Calculated properties

According to LDA, the Nb5Ru6Pd(0 0 1) surface (Immm) (6.4 Å thin film) has a vacuum work function of 4.65 eV.
At the PBEsol level, the Au4Cu5Zn(1 1 0) surface (C2/m) (11.2 Å thin film) shows a vacuum work function of 4.83 eV.
At the r2SCAN level, the Ba2SrMg(1 1 0) surface (P4/mmm) (9.2 Å thin film) shows a vacuum work function of 2.52 eV.
According to r2SCAN, the Pd3Sn(1 0 0) surface (I4/mmm) (4.1 Å thin film) has a vacuum work function of 4.72 eV.
At the r2SCAN level, the Sc4TiIr5(1 1 0) surface (P4/mmm) (8.7 Å thin film) shows a vacuum work function of 4.24 eV.
At the r²SCAN+D3(BJ)-ATM level, the CaYCu2Ga4(0 1 0) surface (Amm2) (10.6 Å thin film) shows a vacuum work function of 3.92 eV.
At the MS-B86bl level, the CaLa2Pt2(1 0 0) surface (P4/mbm) (11.9 Å thin film) shows a vacuum work function of 2.59 eV.
According to PBEsol, the Ta2Mo3(0001) surface (R-3m) (18.5 Å thin film) has a vacuum work function of 3.96 eV.
At the r2SCAN level, the SrIrCoB2(1 0 0) surface (I-4m2) (7.5 Å thin film) shows a vacuum work function of 4.00 eV.
At the PBEsol level, the NbTe4(1 0 0) surface (P4/mcc) (19.5 Å thin film) shows a vacuum work function of 4.73 eV.
At the v2-sregTM level, a thin film exposing the (110) face of CaNbRh2 (approximately 9 Å thick, indexed in the ordered unit cell, with Sr on the outermost Ca sites) shows a vacuum work function of 3.21 eV.
According to HSE12s, a thin film exposing the (110) face of NiSe (around 9 angstroms thick, outermost selenium swapped out for sulfur) has a vacuum work function of 5.11 eV.
According to HSEsol, the Sc4AgZn(1 1 0) surface (P4/mmm) (4.6 Å thin film) (remark: doubtful: the differences between the cells may be largely numerical noise or rounding) has a vacuum work function of 3.18 eV.
According to HSE06, the Y2Sc4Sn3O2(1 0 1) surface (I4/mmm) (12.8 Å thin film) has a vacuum work function of 2.93 eV.
According to TM, a sheet of ZrSeTe (C2/m) (1 layer) has a vacuum work function of 4.96 eV.
At the PBEsol level, the TaAsTe(0 0 1) surface (Immm) (19.3 Å thin film) shows a vacuum work function of 4.72 eV.
At the PBEsol+SOC level, the Co3Ag2Al(1 0 0) surface (C2/m) (4.1 Å thin film) shows a vacuum work function of 4.30 eV.
According to PBEsol, the (100) surface of VPd7 (I4/mmm) (9.7 Å film) has a vacuum work function of 4.97 eV.
According to HSE12, a thin film exposing the (110) face of Ru2Co2NiSi10 (thickness ≈ 9 Å, indices referred to the ordered cell) (remark: doubtful: this k-mesh is coarse for a metal) has a vacuum work function of 5.00 eV.
According to HSE06, the LaCuAuGe2(1 0 0) surface (I-4m2) (8.5 Å thin film) has a vacuum work function of 3.95 eV.
At the HSEsol level, the (110) surface of MoAl (Fd-3m) (6.5 Å film) shows a vacuum work function of 4.64 eV.
At the r2SCAN level, the (110) surface of NbRuNiAl (F-43m) (10.7 Å film) shows a vacuum work function of 4.42 eV.
At the r²SCAN+SOC level, the (110) surface of Ir2InGa (P4/mmm) (6.3 Å film) shows a vacuum work function of 4.74 eV.
At the HSE12s level, the Ir2Ni5Ga(1 1 0) surface (Fmmm) (4.2 Å thin film) (remark: doubtful) shows a vacuum work function of 4.54 eV.